Computed values

a shorted capacitor of polar (Pca21) Hf0.5Zr0.5O2 (001) between N-ended TiN(111) electrodes, 8 cation planes thick, ordered alloy, rock-salt TiN strained to fit the film, abrupt single-domain model, polarization counted from cubic fluorite, with 1 O added for each outermost cation at its top interface, polarized toward the top interface, at the interface that the polarization points away from / r2SCAN+rVV10 (remark: not checked against measurements; an electrode reconstructed) / 2D density of O(film)···Ti(electrode) close contacts 8.8 per nm² / shortest contact distance between film O and electrode Ti atoms 1.96 angstrom / mean contact distance between the film's oxygen and the electrode's titanium atoms 2.12 angstrom / 2D density of Hf(film)···Ti(electrode) close contacts 5.0 per nm² / shortest contact distance between film Hf and electrode Ti atoms 3.13 angstrom / mean contact distance between the film's hafnium and the electrode's titanium atoms 3.51 angstrom